Simulation summary

Within r2SCAN+rVV10, monoclinic Cs3CePu2Te6 (space group C2/m) is found to have a sizes of spin moments (with spin-orbit coupling, Ce) of 1.05 μB, a sizes of spin moments (with spin-orbit coupling, Pu) of 4.78 μB and a net spin moment (with spin-orbit coupling) of 10.71 μB per formula unit.
Ca3La2PuN6 (space group C2/m) was studied in r2SCAN, where its sizes of spin moments (with spin-orbit coupling, Pu) equals 2.05 μB and its sizes of spin moments (with spin-orbit coupling, N) equals 0.08 μB.
Ti2Ta6W (space group P-3m1) was studied in r2SCAN, where its sizes of spin moments (with spin-orbit coupling, Ti) equals 0.26 μB.
Within r2SCAN, BaCuCm2O5 (space group P4/mbm) is found to have a sizes of spin moments (with spin-orbit coupling, Cu) of 0.59 μB and a sizes of spin moments (with spin-orbit coupling, Cm) of 6.13 μB.
Within r2SCAN, tetragonal ZrFeIr4Zn2 (space group P4/mmm) is found to have a sizes of spin moments (with spin-orbit coupling, Fe) of 3.39 μB, a sizes of spin moments (with spin-orbit coupling, Ir) of 0.26 μB and a net spin moment (with spin-orbit coupling) of 4.25 μB per formula unit.
monoclinic Ag2NpO4 (space group C2/m) was studied in r2SCAN+U, where its sizes of spin moments (with spin-orbit coupling, Np) equals 0.87 μB.
Within r2SCAN, orthorhombic NaCuPuS3 (space group Cmcm) is found to have a sizes of spin moments (with spin-orbit coupling, Pu) of 3.90 μB and a net spin moment (with spin-orbit coupling) of 3.86 μB per formula unit.
Within r2SCAN+U, monoclinic LiTl2Pu3O12 (space group C2/m) is found to have a sizes of spin moments (with spin-orbit coupling, Pu) of 0.98 μB and a net spin moment (with spin-orbit coupling) of 0.97 μB per formula unit.
Eu2Au3Al4Si2 (space group Cmmm) was studied in r2SCAN, where its sizes of spin moments (with spin-orbit coupling, Eu) equals 6.72 μB.
rhombohedral RhPt2Ag (space group R-3m) was studied in r2SCAN, where its sizes of spin moments (with spin-orbit coupling, Rh) equals 0.43 μB, its sizes of spin moments (with spin-orbit coupling, Pt) equals 0.11 μB and its net spin moment (with spin-orbit coupling) equals 0.63 μB per formula unit.
Within r2SCAN, triclinic FrAm(SeO4)2 (space group P-1) is found to have a sizes of spin moments (with spin-orbit coupling, Am) of 5.25 μB and a net spin moment (with spin-orbit coupling) of 5.84 μB per formula unit.
Ba2RhPt4Sb3 (space group P-4m2) was studied in r2SCAN, where its sizes of spin moments (with spin-orbit coupling, Rh) equals 0.82 μB and its net spin moment (with spin-orbit coupling) equals 1.13 μB per formula unit.
Within r2SCAN+U, triclinic Mn3Cr2Sn(PO4)6 (space group P1) is found to have a sizes of spin moments (with spin-orbit coupling, Cr) of 2.49 μB.
Within r2SCAN+U, triclinic Ce2U3O10 (space group P-1) is found to have a sizes of spin moments (with spin-orbit coupling, Ce) of 0.54 μB and a net spin moment (with spin-orbit coupling) of 5.64 μB per formula unit.
orthorhombic GdPtAl (space group Pnma) was studied in r2SCAN, where its sizes of spin moments (with spin-orbit coupling, Gd) equals 7.06 μB.
Within r2SCAN, tetragonal ZrMnCo2Ir2Al2 (space group P-4m2) is found to have a sizes of spin moments (with spin-orbit coupling, Zr) of 0.16 μB, a sizes of spin moments (with spin-orbit coupling, Mn) of 3.34 μB, a sizes of spin moments (with spin-orbit coupling, Co) of 1.25 μB and a net spin moment (with spin-orbit coupling) of 5.06 μB per formula unit.